Computed values

At the HSE06@PBE level, Y3In5N8 (Cmm2) ((001) plane strained biaxially by +1.2%) shows a computed E_g (direct) of 1.904 eV. At the r²SCAN+D3(BJ) level, WMoSSe3 (P3m1) shows a computed E_g (direct) of 1.019 eV. According to DFT (PBEsol), W3MoO12 (P4mm) has a computed E_g (direct) of 0.165 eV. At the PBEsol+D3(BJ)-ATM level, HgO (P3221) (+1.5% uniaxial strain along [1-100]) shows a computed E_g (direct) of 1.447 eV. At the GW (G₀W₀@PBE) level, BaO (barium oxide) (P4/nmm) shows a computed E_g (direct) of 4.627 eV. As measured, BaO (NaCl type, Fm-3m) has a smallest direct gap of 3.98 eV (single crystal, 2 K, direct gap at X point). At the HSE06@PBE level, Cd6STe5 (P-4m2) shows a computed E_g (direct) of 1.293 eV. At the RPBE level, GeSi2O6 (C222) shows a computed E_g (direct) of 4.891 eV. At the PBE0@PBE level, Mg3Zn5SSe7 (Pm) shows a computed E_g (direct) of 3.295 eV.